Simulation summary

crystal  space group  system  functional  remark  result
ordered WS0.5Se1.5  P3m1  -  PET-OMat-S (machine-learned potential)  doubtful: it includes the strain energy of another functional's geometry  energy of formation -0.60 eV per atom
TiAg  Pm-3m  on the lattice of LuAg  WC  -  net moment 0.66 μB per atom
In4C2Ge  R3m  -  SCAN  -  density of states within about 0.2 eV of the Fermi level 0.271 states/eV per atom
LaSi2 (lanthanum disilicide)  I4/mmm  -  PET-OMat-S (machine-learned potential)  -  volume 25.6 Å³ per atom
TaAsO  C2/m  -  DFT (PBEsol)  -  energy of formation -1.17 eV per atom
YSi2NbO8  I-4  -3.6% biaxial strain in the (001) plane, other dimensions held  SevenNet-l3i5 (machine-learned potential)  -  energy relative to the unstrained cell 46.05 meV/atom; mean in-plane stress, positive in tension -21.33 GPa
ordered Ga0.5Al0.5N  P3m1  -1% biaxial strain in the (0001) plane  HSE06@PBE  -  computed band gap 4.26 eV
ordered Hf0.5Ti1.5N  Amm2  -  DFT (PBEsol)  -  lattice constant a 3.065 Å; lattice constant b 6.950 Å; lattice constant c 7.210 Å; density 7.570 g/cm³; mean distance to the nearest neighbour 2.089 Å; shortest distance from N to its first shell of neighbours 2.069 Å